Simulation summary

1. B5LaP (110) in P4mm, 8.9 Å thick: PET-OMat-S (machine-learned potential) specific surface energy 2.03 J/m^2